| formula | space group | case | method | remark | result | experiment |
|---|---|---|---|---|---|---|
| GeSb2SeTe3 | R3m | sheet, 2 layers | r2SCAN+rVV10 | doubtful | work function Φ 5.8 eV | - |
| ZrGeTe4 | Cmc2_1 | (110) slab, 11.5 Å film | DFT-PBEsol | - | average nearest-neighbor distance ⟨d_NN⟩ 2.719 Å; geometric slab thickness excluding atomic radii 11.25 Å; shortest interatomic contact 2.570 Å | - |
| GeSiO4 | I4_1md | (110) slab, 4.3 Å film | DFT (LDA) | - | CBM depth below vacuum 5.9 eV | - |
| AgInSeS | I2_12_12_1 | - | SevenNet-0 (machine-learned potential) | - | volume per atom 27 Å^3/atom | - |
| In3AlN4 | Pmmm | - | DFT-PBEsol | - | formation enthalpy -0.3 eV atom⁻¹ | - |
| ZrMoWN3 | Cmc2_1 | - | rSCAN | - | DOS near E_F (about ±0.4 eV) 0.276 states/eV per atom | - |
| In3AlGa2N6 | P31m | neutral Ga_In, 36-atom cell | HSE06@PBE | - | computed largest gap near E_F 1.845 eV; computed E_LUMO − E_HOMO 1.845 eV | - |
| Hf3CN2 | Immm | (001) slab, 4.8 Å film | DFT (LDA) | doubtful: it includes the strain energy of another functional's geometry | surface energy γ 3.4 J/m2 | - |
| zinc-blende aluminum monophosphide | F-43m | As_P, 1 in 27 | DFT-PBE | - | lattice parameter a 5.520 Å; mean dopant–neighbour distance over the 4 closest atoms 2.450 Å; change in average atomic volume 0.436 % | - |
| Al4AsP3 | P-43m | - | AM05 | - | conduction-band effective mass 0.30 m0 | - |
| BaPbHfZrO6 | Pmmm | - | mBJ | doubtful | hole effective mass m_h* harmonically averaged over directions 0.671 m0 | - |
| Rb2SbCl6 | Fm-3m | - | DFT-PBEsol | - | DOS near E_F (about ±0.2 eV) 0.370 states/eV per atom | - |
| Cr2MnO4 | I41/amd | - | DFT-PBEsol | - | highest spin moment of any atom 4.179 μB | - |
| Ti2TaWN4 | P3m1 | C substituting for N (next to 3 Ti and 3 W), 1 in 16 | revPBE+U | - | DOS near E_F (about ±0.4 eV) 0.418 states/eV per atom | - |
| InGa2AlO6 | R3 | neutral Ga_In, 40-atom cell | DFT-r2SCAN | - | computed largest gap near E_F 3.347 eV; computed E_LUMO − E_HOMO 3.347 eV | - |
| GeBiSbTe4 | R3m | sheet, 1 layer | HSE06@PBE | - | computed direct gap E_g,dir 1.305 eV | bulk GeBiSbTe4 (trigonal, R-3m): band gap 0.2 eV |
| Ga3PAs2 | P6_3mc | (10-10) slab, 6.8 Å film | DFT-PBEsol | - | CBM depth below vacuum 3.9 eV | - |
| elemental bismuth | - | (11-20) film, about 12 Å thick, with In for the outermost Bi | DFT (LDA) | - | DOS near E_F (about ±0.2 eV) 0.669 states/eV per atom | - |
| beta-bismuth(I) iodide | - | S_I (site 2 of 2), 1 in 12 | PBE+D3(BJ) | doubtful | total spin magnetic moment of the cell 0.183 μB; highest spin moment of any atom 0.024 μB | - |
| NiCuAl2 | P4/mmm | (110) slab, 8.2 Å film | DFT-r2SCAN | - | work function Φ 4.8 eV | - |
| SnSiO4 | Cmmm | - | DFT-r2SCAN | - | volume per atom 10 Å^3/atom | - |
| zirconium orthogermanate | I4_1/a | (001) slab, 7.9 Å film | DFT-PBEsol | - | ionisation energy 7.6 eV | - |
| ZrWTe8 | P422 | (110) slab, 18.3 Å film | DFT-PBE | - | computed band gap 0.0 eV | - |
| NbTaSi2 | Amm2 | (010) slab, 6.5 Å film | RPBE | - | work function Φ 3.9 eV | - |
| HfZrC2 | P4/mmm | neutral V_Zr, 32-atom cell, from the pure elements | DFT-PBE | - | E_form 8.9 eV | - |
| ilmenite-type magnesium metasilicate | - | (11-20) slab, 4.7 Å film | DFT-r2SCAN | - | CBM depth below vacuum 2.4 eV | - |
| Ga2AlN3 | P3m1 | neutral V_Ga (site 1 of 2), 24-atom cell, from the pure elements | DFT-PBE | - | E_form 6.9 eV | - |
| Ta2AsP | P-6m2 | (11-20) slab, 5.0 Å film | DFT-r2SCAN | - | work function Φ 4.5 eV | - |
| InAl2Sb3 | P3m1 | (11-20) surface, 9.0 Å film | HSE06@PBE | - | computed band gap 1.4 eV | - |
| ZrHfGeSiO8 | Pmmm | - | DFT-PBE | - | speed of sound (shear waves, polycrystal) 4.026 km/s; Debye temperature (elastic) 598.6 K | - |
| tetragonal NiZn | - | (110) slab, 9.4 Å film | DFT-PBEsol | - | work function Φ 4.5 eV | - |
| Ga5P2As3 | R3m | N substituting for P (site 2 of 2), 1 in 8 | r2SCAN+D4+SOC | doubtful: it includes the strain energy of another functional's geometry | substitutional energy 1.5 eV | - |